Formula & Space group & System & Method & Remark & Isotropic ²⁷Al hyperfine coupling a [MHz] & Axial ²⁷Al hyperfine coupling b (A∥ = a + 2b) [MHz] \\
\hline
2H-AlN & - & antisite Al on the N sublattice, charge +3, spin 1/2, about C1 symmetry, nucleus: Al with 4 N at 1.87 to 1.91 Å, 4.68 Å from the atom with the most spin & DD-PBE0 on HSE06 geometries & this charge is never the stable one; the isotropic part lacks core polarization & 24.3 & 2.02 \\
α-Al$_2$O$_3$ & - & N interstitial, charge +1, spin 1, about C1 symmetry, nucleus: Al with 6 O at 1.79 to 1.99 Å, 2.4 Å from the atom with the most spin & DD-PBE0 on HSE06 geometries & a lower, rearranged state exists; the ground state is unsure; the isotropic part lacks core polarization & 10.1 & 2.06 \\
diamond cubic Si & Fd$\bar{3}$m, no. 227 & Ni interstitial adjacent to a substitutional Al impurity, charge 0, spin 1/2, about Cs symmetry, nucleus: Al with 1 Ni at 2.36 Å and 4 Si at 2.39 to 2.56 Å, part of the defect, 2.36 Å from the atom with the most spin & PBEsol on HSE06 geometries & the isotropic part lacks core polarization & 7.86 & 9.94 \\